Computed values

elementary step CH3OH* + * → CH3* + OH* on Pt(111) / r2SCAN+rVV10//rev-vdW-DF2 (remark: not checked against measurements) / ΔrE for separately adsorbed species 0.08 eV
bare Mo(110), reaction [C4H7O]* + Mo(CO)6 → [C4H7O]Mo(CO)5* + CO at a full inhibitor layer of butanal (bound by butanal → C4H7O* + ½ H2; 5.9 per nm²), less one molecule per cell,, 1.54 nm² cell / optB88-vdW//r2SCAN+rVV10 (remark: not checked against measurements) / ΔE_rxn (separated reactants → adsorbed products) 1.87 eV
hydroxylated monoclinic ZrO2(-111) facet bearing 4.5 bridging OH groups per square nanometer, reaction [C2H5O]* + HfCl4 → Cl* + [C2H5O]HfCl3 at a full inhibitor layer of ethanol (bound by EtOH + OH* → C2H5O* + H2O; 4.5 per nm²), less one molecule per cell,, 1.33 nm² surface unit cell / HSE06-D3(BJ)//r2SCAN+rVV10 (remark: not checked against measurements) / ΔE, separated reactants → separated products -0.25 eV
dimerized Si(100)-(2×1) slab bearing one OH per dimer along one side of the row and one H per dimer along the other, reaction BuSH → SBu* + H* (by S-H scission, opening one of the surface's Si-Si bonds; BuSH = butanethiol), 1.18 nm² surface unit cell / optB88-vdW//r2SCAN+rVV10 (remark: not checked against measurements) / energy of the adsorbed products relative to the separated reactants, with surface annealing -0.54 eV